{"formula": "amorphous HfO2 surface at a coverage of 6.7 OH per nm²", "case": "surface Hf atom (bonded to 6 O and H, and to Si of the adsorbate; 1.6 Å below the adsorbate-free surface's top heavy atom) beside intact adsorbed SiH2, surface concentration Γ = 0.84 nm⁻²", "xc": "r2SCAN ΔSCF on r2SCAN+rVV10 geometries", "remark": "its lab check passed, but had no case like this; one small patch, and a learned potential made the glass; its calibration, in a metal, may not carry over; at best metastable, as a reacted form is lower; a bond of the surface opens; less sure for a transition metal in a compound", "Hf 4f7/2 binding energy (referenced to the vacuum level of the adsorbate-free surface, calibrated to one measured line) [eV]": 20.07}